Calculated properties

formula	space group	case	method	remark	γ<sub>surf</sub> [J/m²]
MgZn2O3	Pmn21	(010) surface, 9.6 Å film	vdW-DF3-opt1	doubtful: it includes the strain energy of another functional's geometry	1.52
(100) ScNbCo<sub>2</sub>Sb<sub>2</sub> surface	Pmn2<sub>1</sub>	slab thickness = 10.5 Å	DFT-PBEsol	-	1.93
ScGa2AlO6	C2/c	(001) surface, 5.2 Å film	MACE-MPA-0 (machine-learned potential)	-	1.00
barium hafnium sulfide (BaHfS<sub>3</sub>)	R-3c	(10-10) face, slab thickness = 8.1 Å	DFT-r2SCAN	-	0.57
(101) Cs<sub>2</sub>TeI<sub>4</sub> surface	I4/mmm	slab thickness = 6.4 Å	SevenNet-l3i5 (machine-learned potential)	-	0.02
(100) Ag<sub>2</sub>CdGeS<sub>4</sub> surface	I-42m	slab thickness = 13.9 Å	DFT-r2SCAN	-	0.69
(001) RbNa<sub>2</sub>AuO<sub>2</sub> surface	Pnnm	slab thickness = 10.1 Å	r²SCAN+SOC	doubtful: it includes the strain energy of another functional's geometry	0.65
(100) WMoC surface	Pca2<sub>1</sub>	slab thickness = 6.0 Å	DFT-PBEsol	-	3.48
(100) Cs<sub>2</sub>TiClBr<sub>5</sub> surface	I4mm	slab thickness = 7.5 Å	DFT-r2SCAN	-	0.10
(11-20) InGa<sub>3</sub>BP<sub>5</sub> surface	R3m	slab thickness = 7.6 Å	DFT-PBEsol	-	0.58
gallium(II) oxide (GaO)	Immm	(100) face, slab thickness = 9.8 Å	DFT-PBEsol	-	1.05
Ca2PbSnO6	P21/c	(010) surface, 5.8 Å film	DFT-PBEsol	-	1.06
(100) BaCaLa surface	P4/nmm	slab thickness = 9.8 Å	DFT-PBEsol	-	0.58
(11-20) LiSrP surface	P6<sub>3</sub>/mmc	slab thickness = 6.5 Å	DFT-PBEsol	-	1.01
(100) Fe<sub>4</sub>Co<sub>3</sub>Pd surface	I4/mmm	slab thickness = 9.6 Å	HISS	doubtful: it includes the strain energy of another functional's geometry	1.83
(101) MoRu<sub>3</sub>Si<sub>2</sub> surface	P4/mmm	slab thickness = 11.0 Å	DFT-PBEsol	-	3.00
BaGa2Si2	Cmcm	(100) surface, 8.5 Å film	DFT-PBEsol	-	0.81
(001) HfTaGe surface	P4/nmm	slab thickness = 14.8 Å	r²SCAN+SOC	-	2.22
(001) SrGa<sub>2</sub>Al surface	Pnma	slab thickness = 11.4 Å	DFT-r2SCAN	-	0.86
(110) V<sub>2</sub>Cr<sub>2</sub>GaSe<sub>8</sub> surface	Imm2	slab thickness = 5.0 Å	DFT-r2SCAN	-	0.31
TaIr5	Cmmm	(100) surface, 7.7 Å film	DFT-PBEsol	-	3.54
(100) LaHfNbN<sub>3</sub> surface	P2<sub>1</sub>/m	slab thickness = 5.6 Å	DFT-r2SCAN	-	1.96
(010) double perovskite Sr<sub>2</sub>ScNbO<sub>6</sub> surface	P2<sub>1</sub>/c	slab thickness = 5.7 Å	optPBE-vdW	doubtful: it includes the strain energy of another functional's geometry	1.24
(110) HfFe<sub>2</sub>Ge surface	Fm-3m	slab thickness = 8.4 Å	MACE-MPA-0 (machine-learned potential)	-	1.78
(001) Cs<sub>3</sub>AuGe<sub>4</sub> surface	Pmmn	slab thickness = 12.2 Å	DFT-HSE06	-	0.39
gallium(III) antimonide (GaSb)	I-4m2	(100) face, slab thickness = 5.5 Å	vdW-DF3-opt2	doubtful: it includes the strain energy of another functional's geometry	0.34
(10-10) Zr<sub>6</sub>CN<sub>2</sub> surface	P-31m	slab thickness = 19.6 Å	SOGGA	doubtful: it includes the strain energy of another functional's geometry	2.16
InAl4P2As3	Cm	(010) surface, 4.0 Å film	PET-OMat-S (machine-learned potential)	-	0.57
Pt2Si3	P63/mmc	(10-10) surface, 6.8 Å film	DFT-PBEsol	-	2.00
BaPdO3	P63mc	(11-20) surface, 11.3 Å film	DFT (LDA)	doubtful: it includes the strain energy of another functional's geometry	0.70
(110) Ti<sub>5</sub>In<sub>4</sub>Al surface	P4/mmm	slab thickness = 8.3 Å	DFT-HSE06	doubtful: it includes the strain energy of another functional's geometry	1.52
(11-20) Hf<sub>2</sub>GaC surface	P6<sub>3</sub>/mmc	slab thickness = 8.1 Å	BEEF-vdW	doubtful: it includes the strain energy of another functional's geometry	2.41